Relaxed structures from a DFT study of the reaction Si2H6* → 2 SiH3* on Ru/Si-terminated CsCl-type RuSi(110) precovered with 7.2 Cl per nm²

They can include metastable forms and reference structures, such as a clean host or a free molecule. Learned potentials proposed many of the starting structures, and made any amorphous part.

A slab (Cl7Ru32Si32), relaxed in rev-vdW-DF2 with the first 32 atoms held:
71
Lattice="10.1525 0 0 -3.3842 9.5719 0 0 0 22.5" pbc="T T F"
Ru 0.846 1.196 6
Si 3.384 1.196 6
Ru 5.922 1.196 6
Si 8.46 1.196 6
Si 0 3.59 6
Ru 2.538 3.59 6
Si 5.076 3.59 6
Ru 7.614 3.59 6
Ru -0.846 5.982 6
Si 1.692 5.982 6
Ru 4.23 5.982 6
Si 6.768 5.982 6
Si -1.692 8.375 6
Ru 0.846 8.375 6
Si 3.384 8.375 6
Ru 5.922 8.375 6
Si 0 0 8.072
Ru 2.538 0 8.072
Si 5.076 0 8.072
Ru 7.614 0 8.072
Ru -0.846 2.393 8.072
Si 1.692 2.393 8.072
Ru 4.23 2.393 8.072
Si 6.768 2.393 8.072
Si -1.692 4.786 8.072
Ru 0.846 4.786 8.072
Si 3.384 4.786 8.072
Ru 5.922 4.786 8.072
Ru -2.538 7.179 8.072
Si 0 7.179 8.072
Ru 2.538 7.179 8.072
Si 5.076 7.179 8.072
Ru 0.825 1.167 10.033
Ru 2.558 3.619 10.033
Ru 7.639 3.59 10.044
Ru -0.838 5.959 10.044
Ru 5.899 1.189 10.058
Ru 4.222 5.978 10.135
Ru 0.845 8.398 10.058
Ru 5.922 8.384 10.135
Si 3.326 1.237 10.226
Si 8.429 1.222 10.21
Si 0.056 3.549 10.198
Si 5.097 3.561 10.198
Si 1.658 6.004 10.209
Si 6.784 5.972 10.185
Si -1.659 8.366 10.198
Si 3.362 8.391 10.208
Ru -0.786 2.371 12.139
Ru 0.886 4.737 12.138
Ru 5.988 4.686 12.141
Si 8.448 4.793 12.116
Ru -2.422 7.149 12.14
Si 5.111 7.153 12.1
Si 1.693 9.57 12.138
Ru 2.459 0.04 12.166
Ru 7.561 0.086 12.162
Ru 4.166 2.454 12.166
Ru 2.441 7.2 12.163
Si 0.02 0.075 12.272
Si 3.319 4.74 12.273
Si 1.694 2.388 12.882
Si 6.798 2.384 12.886
Si 0.016 7.149 12.885
Cl 3.583 5.981 14.244
Cl 5.708 8.985 14.242
Cl 5.143 2.335 14.481
Cl 8.394 2.699 14.472
Cl 0.254 5.54 14.472
Cl -0.489 8.726 14.48
Cl 1.677 2.399 14.993
